Calculated properties

inverse Heusler SnNiMn2 was studied in DFT (PBEsol) (remark: not the ground state), where its Fermi-surface average of v_F equals 1.271 10⁵ m/s, its near-E_F spin polarization equals 68.31 % and its maximum atom-resolved spin moment equals 2.953 μ_B. L10 NiFe (P4/mmm) (-1.5% uniaxial strain along [100]) was studied in r2SCAN meta-GGA (remark: doubtful), where its Fermi-surface average of v_F equals 5.029 10⁵ m/s.